Relaxed structures from a DFT study of a regular O atom near the interface of HfO2 on Si(001)

They can include metastable forms and reference structures, such as a clean host or a free molecule. Learned potentials proposed many of the starting structures, and made any amorphous part.

A reaction's end (H5Hf39O90Si104, charge +1), relaxed in r2SCAN:
238
Lattice="10.8885 0 0 0 10.8885 0 -0.3885 -0.5417 31.6355" pbc="T T T"
O 1.373 9.368 0.14
O 6.579 9.705 0.134
O 1.223 4.176 0.292
Si 5.192 10.517 0.296
Si 7.679 8.438 0.429
Si 0.19 10.487 0.378
Si 2.426 3.087 0.558
Si 10.876 5.197 0.64
Si 7.503 3.26 0.733
Si 5.851 5.013 0.707
Si 2.378 8.194 0.674
H 5.616 0.861 1.294
Si 1.245 1.332 1.669
Si 9.385 9.499 1.715
Si 4.013 4.13 1.931
Si 6.726 6.821 1.897
Si 3.887 9.445 1.919
Si 9.339 4.062 1.969
Si 1.133 6.753 1.976
Si 6.75 1.577 2.124
Si 8.092 -0.03 3.178
Si 2.569 0.056 3.177
Si 10.756 2.619 3.164
Si 5.318 8.131 3.247
Si 10.667 8.181 3.23
Si 2.611 5.466 3.27
Si 8.079 5.518 3.32
Si 5.244 2.791 3.414
Si 1.221 4.039 4.541
Si 1.193 9.557 4.543
Si 3.902 1.341 4.649
Si 9.4 1.34 4.592
Si 3.927 6.829 4.641
Si 6.681 9.536 4.557
Si 6.676 4.161 4.666
Si 9.412 6.84 4.681
Si 5.314 -0.014 5.945
Si 8.035 2.723 5.947
Si 10.786 5.422 5.943
Si 2.545 8.198 5.942
Si 10.737 -0.011 5.962
Si 2.546 2.719 5.973
Si 5.285 5.481 6.013
Si 8.011 8.195 5.973
Si 1.192 1.361 7.321
Si 6.664 1.358 7.314
Si 3.922 4.079 7.337
Si 9.402 4.082 7.297
Si 1.226 6.798 7.323
Si 6.657 6.844 7.337
Si 3.934 9.527 7.298
Si 9.376 9.53 7.34
Si 2.574 0.001 8.643
Si 8.036 5.454 8.637
Si 8.011 -0.001 8.697
Si 5.295 2.711 8.68
Si 10.736 2.728 8.675
Si 2.575 5.443 8.707
Si 10.731 8.148 8.681
Si 5.274 8.174 8.681
Si 3.906 1.345 10.03
Si 9.382 1.375 10.034
Si 6.679 4.106 9.993
Si 9.373 6.778 10.045
Si 1.231 9.522 10.004
Si 6.621 9.522 10.049
Si 1.2 4.07 10.059
Si 3.953 6.799 10.058
Si -0.114 0.011 11.352
Si 5.241 -0.012 11.403
Si 2.559 2.697 11.414
Si 8.033 2.77 11.362
Si 5.322 5.416 11.393
Si 10.736 5.429 11.425
Si 7.959 8.108 11.38
Si 2.576 8.169 11.382
Si 6.594 1.45 12.642
Si 9.37 9.514 12.599
Si 3.954 4.051 12.741
Si 1.256 6.787 12.741
Si 1.207 1.341 12.808
Si 9.378 4.076 12.809
Si 6.637 6.744 12.823
Si 3.895 9.502 12.803
Si 7.998 0.061 13.817
Si 10.699 8.162 13.967
Si 5.281 2.71 14.148
Si 2.659 5.428 14.109
Si 2.553 -0.017 14.203
Si -0.117 2.739 14.182
Si 8.005 5.38 14.219
Si 5.227 8.095 14.153
Si 6.691 9.606 15.154
Si 9.245 1.334 15.311
Si 9.48 6.775 15.416
Si 1.132 9.429 15.436
Si 1.323 4.101 15.526
Si 3.971 1.313 15.575
Si 6.606 4.029 15.62
Si 3.932 6.737 15.654
Si 8.115 8.345 16.429
Si 10.331 -0.283 16.55
Si 0.348 5.877 16.72
Si 1.99 7.63 16.669
Si 5.558 -0.012 16.753
Si 7.686 2.296 16.804
Si 2.919 2.969 16.902
Si 5.15 5.207 17.108
O 9.183 9.489 17.193
O 6.639 1.109 17.341
O 6.976 7.649 17.317
O 4.037 4.023 17.588
O 10.587 0.431 18.014
H 8.385 2.84 17.994
O 5.001 9.885 17.957
H 2.159 8.066 18.072
O -0.008 5.418 18.228
O 2.368 2.328 18.306
O 5.745 5.757 18.534
Hf 5.971 7.993 19.024
Hf 9.226 10.219 19.29
Hf 0.988 1.383 19.448
O 7.715 8.973 19.395
O 1.66 10.278 19.525
O 3.899 7.868 19.562
Hf 3.661 9.976 19.684
O 10.571 2.828 19.778
O 8.566 6.143 19.825
O 8.079 0.883 19.862
O 4.31 1.04 19.924
O 5.959 2.997 19.997
Hf 10.102 4.848 19.951
Hf 3.926 3.15 20.163
O 10.115 8.726 20.276
Hf 6.816 4.947 20.413
O 2.465 4.534 20.468
O 8.488 3.763 20.625
O 5.477 9.707 20.601
Hf 6.236 0.884 20.74
O 6.511 7.128 20.745
O 10.478 0.363 20.774
O 4.801 5.04 21.025
O 2.073 1.944 21.063
Hf 3.32 6.589 21.108
Hf 8.387 7.834 21.151
Hf 9.198 2.001 21.354
O 0.336 5.254 21.528
Hf 0.845 9.555 21.455
O 1.506 7.623 21.564
O 2.935 10.054 21.621
O 7.612 9.879 21.872
O 7.296 1.934 22.143
O 4.045 2.854 22.213
Hf 1.647 3.78 22.261
O 4.399 7.643 22.304
O 9.124 6.32 22.395
O 6.887 4.935 22.463
O 5.247 0.451 22.624
O -0.238 2.8 22.551
Hf 3.206 0.859 22.71
Hf 5.69 9.077 22.708
O 10.152 8.703 22.816
O 3.026 5.402 22.912
Hf 0.145 6.739 22.978
Hf 5.014 4.493 23.189
O 7.405 7.945 23.239
O 1.036 -0.304 23.269
O 9.189 0.759 23.39
O 2.027 2.222 23.664
Hf 8.607 9.735 23.694
Hf 6.788 1.474 24.049
O 0.847 5.01 24.037
Hf 7.816 5.99 23.987
Hf 0.197 1.445 24.068
O 1.62 7.693 24.334
O 6.037 3.245 24.366
O 6.654 10.34 24.432
O 3.287 -0.275 24.465
O 5.697 5.969 24.486
O 4.951 8.562 24.716
O 9.917 6.63 24.819
Hf 2.605 5.947 24.913
O 3.652 4.189 25.066
O 8.528 4.398 25.183
Hf 1.652 9.552 25.224
O 5.104 1.341 25.533
O 0.231 2.824 25.527
O 7.986 1.49 25.748
Hf 10.49 4.765 25.737
O 8.865 9.591 25.686
O 0.722 0.369 25.789
O 7.625 7.008 25.833
Hf 4.806 10.266 25.826
Hf 5.642 7.228 26.057
Hf 4.336 2.954 26.402
O 1.386 5.591 26.509
O 3.633 6.783 26.474
Hf 9.392 7.738 26.541
O 0.341 8.668 26.732
O 3.079 9.428 26.739
Hf 7.757 3.279 26.799
O 5.889 4.162 26.874
O 6.233 9.188 27.008
Hf 8.001 -0.134 27.262
Hf 0.458 1.796 27.342
O 2.473 2.662 27.346
O 9.736 3.342 27.336
O 9.878 5.957 27.49
O 4.481 0.323 27.883
O 9.814 0.449 27.855
O 7.07 1.699 27.982
Hf 2.256 6.597 28.066
O 6.069 6.718 28.09
O 8.859 8.85 28.201
O 1.435 0.169 28.536
O 7.788 4.319 28.713
O 3.623 5.267 28.681
Hf -0.079 9.681 28.663
Hf 3.121 9.874 28.71
O 4.704 2.937 28.769
Hf 5.809 4.87 28.85
Hf 10.036 4.582 28.998
O 1.675 8.405 28.969
O 0.489 2.93 29.09
Hf 6.462 8.47 29.088
O 6.942 -0.436 29.159
Hf 5.614 1.146 29.228
Hf 2.46 3.59 29.16
O 1.147 5.322 29.169
O 4.511 8.579 29.381
O 7.487 7.441 30.53
O 10.212 10.204 30.5
O 4.423 0.023 30.667
O 2.776 2.43 30.755
O 5.37 4.884 30.786
H 7.34 2.213 30.949
O 9.75 5.079 30.909
H 2.673 6.981 31.171

A reaction's end (H5Hf39O90Si104, charge +1), relaxed in r2SCAN:
238
Lattice="10.8885 0 0 0 10.8885 0 -0.3885 -0.5417 31.6355" pbc="T T T"
O 1.448 9.392 0.157
O 6.579 9.677 0.235
O 1.234 4.157 0.287
Si 7.705 8.438 0.446
Si 0.225 10.472 0.398
Si 5.761 0.145 0.535
Si 2.437 3.064 0.549
Si -0.004 5.174 0.642
Si 5.899 4.958 0.717
Si 2.418 8.199 0.708
Si 7.555 3.206 0.8
H 4.364 10.368 1.05
Si 1.27 1.315 1.698
Si 9.423 9.48 1.741
Si 4.035 4.099 1.917
Si 6.763 6.789 1.891
Si 9.376 4.046 1.999
Si 1.158 6.732 1.972
Si 6.74 1.461 2.115
Si 3.813 9.345 2.165
Si 8.162 -0.027 3.228
Si 10.794 2.611 3.196
Si 10.692 8.15 3.247
Si 2.534 0.052 3.286
Si 2.646 5.447 3.265
Si 8.1 5.493 3.339
Si 5.407 8.095 3.306
Si 5.247 2.724 3.38
Si 9.453 1.326 4.636
Si 1.26 4.032 4.561
Si 6.679 4.108 4.646
Si 1.177 9.521 4.608
Si 6.746 9.534 4.596
Si 3.922 1.335 4.693
Si 3.954 6.801 4.659
Si 9.431 6.818 4.7
Si 5.342 -0.033 5.967
Si 10.754 -0.028 6.021
Si 2.572 2.716 6.008
Si 8.053 2.704 5.956
Si 5.313 5.441 6.018
Si 10.81 5.405 5.959
Si 2.57 8.171 5.967
Si 8.047 8.175 6.008
Si 6.687 1.343 7.333
Si 9.419 4.065 7.307
Si 1.246 6.778 7.346
Si 6.679 6.815 7.345
Si 3.959 9.508 7.315
Si 1.222 1.348 7.352
Si 3.945 4.069 7.366
Si 9.391 9.514 7.384
Si 2.602 -0.016 8.664
Si 8.022 -0.015 8.725
Si 5.317 2.695 8.699
Si 10.751 2.713 8.691
Si 2.594 5.429 8.73
Si 8.058 5.436 8.651
Si 5.295 8.149 8.691
Si 10.755 8.132 8.706
Si 3.927 1.331 10.048
Si 6.699 4.093 10.008
Si 1.253 9.51 10.021
Si 9.398 1.364 10.051
Si 1.213 4.055 10.074
Si 3.97 6.788 10.075
Si 9.39 6.763 10.061
Si 6.632 9.504 10.066
Si -0.097 -0.001 11.363
Si 5.255 -0.028 11.418
Si 2.574 2.683 11.426
Si 8.048 2.758 11.377
Si -0.138 5.415 11.439
Si 5.338 5.403 11.404
Si 7.974 8.093 11.392
Si 2.593 8.158 11.398
Si 9.383 9.504 12.605
Si 6.606 1.439 12.651
Si 3.966 4.042 12.749
Si 1.22 1.33 12.818
Si 9.39 4.066 12.822
Si 6.649 6.733 12.834
Si 1.268 6.778 12.751
Si 3.907 9.492 12.818
Si 8.009 0.051 13.821
Si 10.711 8.154 13.973
Si 2.67 5.419 14.115
Si 2.563 -0.025 14.213
Si -0.105 2.729 14.189
Si 5.293 2.701 14.155
Si 8.015 5.369 14.228
Si 5.238 8.085 14.162
Si 6.7 9.6 15.157
Si 9.251 1.328 15.312
Si 9.486 6.77 15.418
Si 1.14 9.424 15.442
Si 1.33 4.096 15.528
Si 3.979 1.31 15.58
Si 6.614 4.022 15.629
Si 3.938 6.731 15.659
Si 8.12 8.337 16.432
Si 10.335 10.6 16.547
Si 0.354 5.873 16.717
Si 1.995 7.624 16.672
Si 5.565 -0.015 16.752
Si 7.695 2.288 16.809
Si 2.922 2.966 16.901
Si 5.152 5.202 17.109
O 9.189 9.483 17.192
O 6.649 1.1 17.345
O 6.979 7.642 17.318
O 4.039 4.02 17.593
O 10.58 0.437 18.007
H 8.397 2.83 17.997
O 4.999 9.881 17.952
H 2.153 8.056 18.077
O -0.01 5.419 18.224
O 2.365 2.329 18.304
O 5.741 5.76 18.535
Hf 5.961 7.998 19.015
Hf 9.215 10.227 19.278
Hf 0.976 1.391 19.439
O 7.7 8.985 19.387
O 1.648 10.282 19.512
O 3.889 7.87 19.55
Hf 3.649 9.979 19.672
O 10.558 2.835 19.766
O 8.552 6.154 19.813
O 8.069 0.89 19.854
O 4.301 1.043 19.916
Hf 10.086 4.855 19.94
O 5.948 3.004 19.984
Hf 3.917 3.155 20.15
O 10.102 8.731 20.26
Hf 6.802 4.954 20.404
O 2.453 4.539 20.455
O 8.473 3.771 20.614
O 5.46 9.709 20.592
Hf 6.225 0.882 20.731
O 6.498 7.14 20.742
O 10.468 0.369 20.763
O 4.787 5.047 21.015
O 2.064 1.952 21.051
Hf 3.302 6.591 21.092
Hf 8.376 7.841 21.138
Hf 9.182 2.007 21.342
Hf 0.832 9.56 21.436
O 0.322 5.264 21.513
O 1.489 7.629 21.547
O 2.92 10.061 21.608
O 7.587 9.895 21.864
O 7.279 1.945 22.13
O 4.041 2.859 22.203
Hf 1.632 3.789 22.246
O 4.378 7.648 22.289
O 9.104 6.328 22.382
O -0.253 2.813 22.533
O 6.87 4.946 22.453
O 5.234 0.455 22.612
Hf 3.196 0.871 22.691
Hf 5.67 9.077 22.695
O 10.13 8.713 22.799
O 3.01 5.407 22.897
Hf 0.125 6.746 22.962
Hf 4.999 4.502 23.181
O 7.391 7.961 23.235
O 1.014 -0.304 23.255
O 9.179 0.767 23.363
O 2.011 2.23 23.646
Hf 8.591 9.747 23.676
Hf 0.18 1.458 24.049
Hf 6.77 1.493 24.035
O 0.828 5.02 24.019
Hf 7.789 6.007 23.976
O 1.602 7.694 24.311
O 3.269 -0.259 24.445
O 6.04 3.269 24.364
O 6.63 10.359 24.436
O 5.671 5.987 24.471
O 4.936 8.565 24.698
O 9.894 6.646 24.803
Hf 2.59 5.951 24.897
O 3.634 4.193 25.049
O 8.515 4.414 25.147
Hf 1.615 9.563 25.174
O 5.091 1.364 25.525
O 0.206 2.836 25.504
O 7.982 1.516 25.712
Hf 10.468 4.775 25.718
O 8.837 9.596 25.666
O 0.699 0.382 25.768
O 7.596 6.998 25.847
Hf 4.804 10.28 25.789
Hf 5.614 7.238 26.06
Hf 4.309 2.969 26.402
O 1.367 5.576 26.487
O 3.608 6.771 26.473
Hf 9.372 7.746 26.526
O 0.318 8.688 26.694
O 3.063 9.399 26.667
Hf 7.725 3.317 26.76
O 5.857 4.208 26.856
O 6.189 9.192 26.998
Hf 7.99 -0.108 27.229
Hf 0.426 1.811 27.319
O 2.434 2.68 27.332
O 9.707 3.36 27.31
O 9.87 5.971 27.476
O 9.793 0.458 27.846
O 4.43 0.346 27.872
O 7.095 1.741 27.945
Hf 2.204 6.573 28.051
O 5.98 6.769 28.123
O 8.857 8.861 28.185
O 1.4 0.176 28.506
Hf 3.05 9.865 28.584
O 4.67 2.967 28.712
O 7.763 4.363 28.678
O 3.583 5.284 28.722
Hf -0.123 9.683 28.655
Hf 5.776 4.894 28.842
O 1.637 8.385 28.926
Hf 9.991 4.583 28.986
O 6.959 -0.405 29.097
O 0.447 2.928 29.075
Hf 6.406 8.527 29.103
Hf 5.62 1.193 29.172
Hf 2.42 3.583 29.158
O 1.105 5.311 29.163
O 4.492 8.788 29.449
O 7.466 7.492 30.526
O 10.237 10.175 30.517
O 2.74 2.386 30.723
O 5.417 4.813 30.788
O 4.861 0.404 30.89
O 9.744 5.05 30.914
H 7.415 2.221 31.005
H 2.795 7.041 31.228

A reaction's end (H5Hf39O90Si104, charge +1), relaxed in r2SCAN:
238
Lattice="10.8885 0 0 0 10.8885 0 -0.3885 -0.5417 31.6355" pbc="T T T"
O 1.383 9.355 0.145
O 1.24 4.163 0.229
Si 7.728 8.386 0.418
Si 0.187 10.457 0.403
Si 5.445 10.706 0.41
Si 2.427 3.059 0.525
Si 0.006 5.174 0.631
Si 7.479 3.183 0.709
Si 5.858 4.98 0.711
Si 2.437 8.225 0.689
Si 1.26 1.306 1.662
Si 9.38 9.477 1.736
Si 6.594 1.333 1.831
Si 9.342 4.01 1.915
Si 4.008 4.091 1.904
Si 1.174 6.735 1.944
Si 6.743 6.788 1.89
Si 3.996 9.499 1.859
Si 8.056 -0.015 3.125
Si 10.758 2.589 3.141
Si 2.595 0.008 3.152
Si 5.327 8.116 3.222
Si 10.681 8.134 3.21
Si 5.256 2.648 3.265
Si 2.621 5.43 3.252
Si 8.093 5.458 3.288
Si 1.226 4.007 4.52
Si 1.208 9.515 4.513
Si 6.703 9.51 4.527
Si 3.911 1.308 4.613
Si 9.396 1.299 4.552
Si 6.663 4.052 4.563
Si 3.948 6.793 4.608
Si 9.421 6.79 4.653
Si 5.322 -0.05 5.913
Si 10.742 -0.05 5.921
Si 2.56 2.685 5.943
Si 8.037 2.682 5.906
Si 5.303 5.404 5.943
Si 10.794 5.385 5.926
Si 2.56 8.157 5.914
Si 8.024 8.158 5.941
Si 1.198 1.323 7.286
Si 6.671 1.321 7.285
Si 3.933 4.045 7.306
Si 9.4 4.043 7.267
Si 1.237 6.764 7.301
Si 6.665 6.785 7.283
Si 3.944 9.492 7.271
Si 9.387 9.494 7.312
Si 2.58 -0.034 8.617
Si 10.741 2.69 8.645
Si 8.042 5.418 8.611
Si 5.285 8.124 8.64
Si 8.02 -0.036 8.67
Si 5.304 2.676 8.655
Si 2.587 5.409 8.682
Si 10.742 8.117 8.659
Si 3.912 1.313 10.006
Si 9.389 1.343 10.012
Si 1.206 4.036 10.032
Si 6.685 4.074 9.974
Si 9.38 6.747 10.021
Si 3.962 6.768 10.036
Si 1.239 9.492 9.987
Si 6.628 9.482 10.017
Si -0.107 -0.017 11.336
Si 8.04 2.74 11.345
Si 5.25 -0.046 11.378
Si 2.567 2.667 11.393
Si 5.329 5.387 11.377
Si 10.744 5.4 11.404
Si 2.587 8.141 11.366
Si 7.968 8.078 11.358
Si 6.6 1.419 12.627
Si 9.374 9.487 12.583
Si 3.958 4.024 12.727
Si 1.262 6.761 12.726
Si 1.215 1.316 12.793
Si 9.386 4.05 12.794
Si 6.645 6.719 12.806
Si 3.904 9.477 12.79
Si 8.003 0.033 13.809
Si 10.707 8.141 13.955
Si 5.288 2.685 14.138
Si 2.665 5.402 14.099
Si 5.237 8.072 14.142
Si 2.562 -0.038 14.194
Si -0.107 2.716 14.17
Si 8.013 5.358 14.206
Si 6.695 9.584 15.156
Si 9.252 1.312 15.299
Si 9.484 6.76 15.406
Si 1.136 9.412 15.429
Si 1.328 4.081 15.523
Si 3.977 1.296 15.575
Si 6.611 4.012 15.614
Si 3.938 6.715 15.643
Si 8.128 8.333 16.432
Si 10.341 10.595 16.552
Si 0.351 5.862 16.711
Si 1.997 7.613 16.66
Si 5.567 -0.026 16.757
Si 7.696 2.279 16.792
Si 2.926 2.956 16.905
Si 5.155 5.194 17.109
O 9.191 9.481 17.205
O 6.654 1.091 17.342
O 7.002 7.646 17.346
O 4.044 4.011 17.597
O 10.594 0.431 18.018
H 8.399 2.822 17.982
O 5.012 9.884 17.981
H 2.169 8.047 18.065
O -0.016 5.418 18.225
O 2.373 2.324 18.317
O 5.743 5.755 18.541
Hf 5.967 7.999 19.024
Hf 9.223 10.233 19.29
O 7.696 9.002 19.423
Hf 0.985 1.394 19.455
O 1.659 10.29 19.547
O 3.896 7.88 19.583
Hf 3.662 9.989 19.701
O 10.569 2.84 19.795
O 8.078 0.896 19.884
O 8.568 6.166 19.85
O 4.318 1.05 19.957
O 5.955 3.016 20.021
Hf 10.099 4.862 19.95
Hf 3.928 3.161 20.181
O 10.101 8.746 20.291
Hf 6.805 4.959 20.427
O 2.462 4.549 20.487
O 8.484 3.783 20.639
O 5.458 9.716 20.643
O 10.475 0.379 20.784
Hf 6.241 0.873 20.773
O 6.501 7.135 20.75
O 4.793 5.06 21.05
O 2.073 1.962 21.076
Hf 3.318 6.608 21.126
Hf 8.37 7.85 21.158
Hf 9.192 2.019 21.366
O 0.321 5.279 21.535
Hf 0.838 9.579 21.47
O 1.497 7.644 21.585
O 2.927 10.074 21.643
O 7.569 9.935 21.911
O 7.287 1.957 22.169
O 4.047 2.873 22.239
Hf 1.637 3.804 22.269
O 4.389 7.662 22.337
O 9.107 6.349 22.421
O 6.87 4.953 22.489
O -0.243 2.821 22.565
O 5.238 0.471 22.667
Hf 3.195 0.882 22.726
O 10.136 8.733 22.829
Hf 5.664 9.105 22.752
O 3.016 5.424 22.931
Hf 0.13 6.766 22.986
Hf 4.999 4.519 23.218
O 1.034 -0.281 23.292
O 7.386 7.979 23.251
O 9.198 0.774 23.392
O 2.02 2.246 23.678
Hf 8.595 9.765 23.708
O 0.833 5.044 24.046
Hf 7.786 6.024 24
Hf 0.19 1.467 24.078
Hf 6.755 1.502 24.064
O 6.025 3.278 24.422
O 1.602 7.731 24.362
O 3.281 -0.265 24.489
O 5.673 6.009 24.516
O 6.655 10.377 24.494
O 9.904 6.667 24.836
O 4.947 8.592 24.774
Hf 2.597 5.983 24.927
O 3.633 4.222 25.092
O 8.516 4.437 25.186
Hf 1.651 9.59 25.245
O 0.225 2.851 25.536
O 5.077 1.368 25.57
O 7.992 1.532 25.74
Hf 10.477 4.79 25.742
O 8.878 9.614 25.705
O 0.702 0.389 25.815
O 7.605 7.039 25.853
Hf 4.792 10.297 25.882
Hf 5.632 7.259 26.117
Hf 4.331 2.998 26.434
O 1.368 5.623 26.512
O 3.613 6.827 26.499
Hf 9.381 7.748 26.54
Hf 7.724 3.33 26.794
O 0.323 8.673 26.8
O 3.051 9.505 26.799
O 5.866 4.25 26.886
O 6.23 9.239 27.059
Hf 7.96 -0.071 27.223
Hf 0.421 1.837 27.348
O 9.707 3.357 27.335
O 2.454 2.691 27.363
O 9.855 5.977 27.491
O 4.487 0.343 27.945
O 9.785 0.447 27.867
O 7.021 1.739 27.946
Hf 2.217 6.64 28.072
O 6.113 6.794 28.173
O 8.763 8.821 28.241
O 1.404 0.204 28.578
O 7.774 4.346 28.708
O 3.601 5.332 28.715
Hf -0.102 9.702 28.684
O 4.694 2.982 28.764
Hf 3.078 9.996 28.769
Hf 5.808 4.92 28.873
Hf 10.012 4.602 29.008
O 1.706 8.461 29.01
O 0.468 2.959 29.087
O 6.969 -0.366 29.177
Hf 2.441 3.626 29.174
O 1.118 5.356 29.164
Hf 6.742 8.509 29.156
Hf 5.624 1.203 29.288
O 4.497 8.498 29.345
H 4.231 7.884 30.044
O 7.693 7.381 30.532
O 10.19 10.161 30.516
O 4.479 -0.008 30.657
O 2.769 2.39 30.707
O 5.371 4.919 30.797
H 7.282 2.299 30.858
O 9.752 5.076 30.909
H 2.7 7.006 31.152
O 6.181 9.01 31.532

A reaction's end (H5Hf39O90Si104, charge +1), relaxed in r2SCAN:
238
Lattice="10.8885 0 0 0 10.8885 0 -0.3885 -0.5417 31.6355" pbc="T T T"
O 1.461 9.444 0.119
O 6.796 9.945 0.137
O 1.246 4.219 0.264
Si 0.235 10.51 0.387
Si 7.792 8.417 0.472
Si 2.427 3.11 0.566
Si 0.017 5.247 0.635
Si 5.445 0.088 0.663
Si 5.879 5.015 0.716
Si 2.492 8.291 0.67
Si 7.521 3.247 0.778
Si 1.264 1.361 1.691
Si 9.458 9.522 1.764
Si 4.028 4.148 1.93
Si 1.208 6.817 1.938
Si 6.718 6.851 1.908
Si 4.016 9.558 1.904
Si 6.659 1.495 2.049
Si 9.37 4.095 1.958
Si 8.112 0.025 3.186
Si 2.611 0.075 3.186
Si 10.775 2.655 3.173
Si 10.731 8.188 3.248
Si 2.636 5.499 3.26
Si 8.104 5.543 3.314
Si 5.342 8.184 3.271
Si 5.259 2.781 3.384
Si 1.249 4.071 4.54
Si 9.433 1.359 4.598
Si 6.686 4.164 4.636
Si 3.955 6.85 4.639
Si 1.235 9.581 4.554
Si 6.732 9.565 4.569
Si 3.919 1.373 4.658
Si 9.44 6.859 4.68
Si 5.337 0.007 5.942
Si 8.051 2.741 5.937
Si 10.805 5.439 5.945
Si 2.575 8.213 5.949
Si 10.769 0.009 5.964
Si 2.566 2.748 5.978
Si 5.312 5.489 6
Si 8.044 8.213 5.98
Si 1.215 1.382 7.324
Si 6.682 1.378 7.311
Si 3.944 4.102 7.337
Si 9.417 4.096 7.293
Si 1.245 6.816 7.324
Si 6.68 6.854 7.329
Si 3.961 9.545 7.299
Si 9.404 9.551 7.343
Si 2.594 0.016 8.642
Si 8.052 5.465 8.635
Si 8.027 0.014 8.694
Si 5.31 2.725 8.679
Si 10.748 2.74 8.674
Si 2.591 5.458 8.707
Si 5.295 8.183 8.676
Si 10.749 8.163 8.683
Si 3.921 1.358 10.03
Si 9.394 1.388 10.033
Si 6.693 4.117 9.992
Si 9.387 6.79 10.043
Si 1.248 9.537 10.003
Si 6.637 9.533 10.045
Si 1.212 4.082 10.056
Si 3.968 6.814 10.056
Si -0.105 0.02 11.349
Si 5.251 -0.005 11.4
Si 2.567 2.705 11.411
Si 8.04 2.777 11.361
Si 5.33 5.424 11.39
Si 10.745 5.437 11.423
Si 7.969 8.116 11.377
Si 2.587 8.179 11.38
Si 6.6 1.456 12.64
Si 9.377 9.522 12.595
Si 3.961 4.059 12.738
Si 1.264 6.795 12.737
Si 1.213 1.349 12.805
Si 9.385 4.082 12.807
Si 6.644 6.752 12.819
Si 3.902 9.51 12.802
Si 8 0.064 13.813
Si 10.702 8.167 13.962
Si 5.282 2.712 14.146
Si 2.662 5.432 14.106
Si 2.554 -0.012 14.2
Si -0.116 2.742 14.18
Si 8.006 5.381 14.215
Si 5.228 8.098 14.15
Si 6.69 9.609 15.149
Si 9.244 1.337 15.309
Si 9.48 6.778 15.407
Si 1.131 9.433 15.432
Si 1.323 4.106 15.522
Si 3.969 1.315 15.574
Si 6.606 4.03 15.619
Si 3.931 6.739 15.652
Si 8.108 8.339 16.42
Si 10.323 10.602 16.542
Si 0.345 5.88 16.713
Si 1.988 7.634 16.665
Si 5.553 -0.014 16.75
Si 7.682 2.293 16.802
Si 2.912 2.968 16.898
Si 5.143 5.202 17.103
O 9.176 9.483 17.189
O 6.634 1.106 17.342
O 6.971 7.643 17.311
O 4.031 4.019 17.596
O 10.571 0.426 18.01
H 8.379 2.835 17.994
O 4.993 9.879 17.955
H 2.15 8.07 18.069
O -0.02 5.419 18.22
O 2.358 2.329 18.307
O 5.738 5.754 18.532
Hf 5.957 7.984 19.011
Hf 9.209 10.206 19.279
Hf 0.969 1.371 19.435
O 7.697 8.962 19.393
O 1.64 10.265 19.517
O 3.883 7.856 19.559
Hf 3.641 9.961 19.672
O 10.553 2.818 19.769
O 8.544 6.136 19.82
O 8.056 0.866 19.853
O 4.281 1.029 19.917
Hf 10.08 4.839 19.931
O 5.932 2.985 19.99
Hf 3.895 3.141 20.133
O 10.095 8.712 20.268
Hf 6.792 4.941 20.401
O 2.435 4.521 20.456
O 8.463 3.752 20.603
O 5.454 9.701 20.597
Hf 6.21 0.884 20.724
O 6.488 7.124 20.742
O 10.458 0.351 20.767
O 4.773 5.029 21.008
O 2.044 1.929 21.054
Hf 3.296 6.575 21.099
Hf 8.366 7.822 21.147
Hf 9.175 1.992 21.333
Hf 0.821 9.538 21.443
O 0.305 5.237 21.517
O 1.478 7.606 21.556
O 2.91 10.043 21.613
O 7.59 9.857 21.873
O 7.281 1.921 22.127
O 4.01 2.843 22.191
Hf 1.618 3.759 22.244
O 4.371 7.627 22.301
O 6.856 4.927 22.45
O 9.093 6.299 22.392
O -0.268 2.779 22.544
O 5.229 0.451 22.613
Hf 3.189 0.852 22.692
Hf 5.668 9.062 22.691
O 10.117 8.68 22.81
O 2.993 5.379 22.902
Hf 0.114 6.716 22.968
Hf 4.984 4.465 23.167
O 7.374 7.924 23.241
O 0.999 -0.338 23.269
O 9.15 0.741 23.401
O 1.999 2.2 23.652
Hf 8.579 9.71 23.694
Hf 6.778 1.452 24.032
O 0.806 4.982 24.026
Hf 7.786 5.968 23.982
Hf 0.168 1.423 24.059
O 6.013 3.212 24.318
O 1.587 7.662 24.324
O 6.61 10.319 24.421
O 3.265 -0.285 24.452
O 5.662 5.935 24.479
O 4.925 8.542 24.713
O 9.876 6.602 24.812
Hf 2.563 5.905 24.901
O 3.622 4.156 25.061
O 8.479 4.37 25.186
Hf 1.613 9.532 25.19
O 0.193 2.797 25.519
O 5.084 1.332 25.551
Hf 10.442 4.733 25.731
O 8.819 9.574 25.689
O 0.696 0.349 25.782
O 7.947 1.45 25.76
O 7.583 6.993 25.834
Hf 4.787 10.255 25.806
Hf 5.594 7.189 26.028
Hf 4.282 2.925 26.415
O 1.343 5.543 26.496
O 3.588 6.748 26.462
Hf 9.364 7.715 26.529
O 0.304 8.654 26.702
O 3.055 9.392 26.7
Hf 7.719 3.235 26.809
O 5.855 4.112 26.862
O 6.212 9.196 27.02
Hf 7.975 -0.162 27.281
Hf 0.417 1.772 27.337
O 9.701 3.317 27.329
O 2.423 2.63 27.356
O 9.842 5.935 27.487
O 4.443 0.294 27.917
O 9.788 0.415 27.861
O 7.076 1.645 28.02
Hf 2.201 6.543 28.051
O 5.985 6.681 28.072
O 8.83 8.825 28.197
O 1.394 0.136 28.532
Hf 3.055 9.83 28.637
O 7.748 4.3 28.707
O 3.576 5.233 28.686
Hf -0.123 9.647 28.675
O 4.667 2.917 28.763
Hf 5.756 4.825 28.848
O 1.628 8.353 28.931
Hf 9.985 4.559 29.003
Hf 6.391 8.429 29.029
O 0.433 2.896 29.094
Hf 2.399 3.558 29.174
O 1.098 5.285 29.161
O 6.931 -0.486 29.285
Hf 5.577 1.138 29.262
O 4.49 8.663 29.414
O 7.436 7.508 30.541
O 10.19 10.173 30.515
O 2.743 2.401 30.748
O 5.391 4.875 30.786
O 4.665 0.269 30.896
O 9.749 5.109 30.905
H 7.334 2.277 30.962
H 6.876 9.904 31.039
H 2.755 7.057 31.159
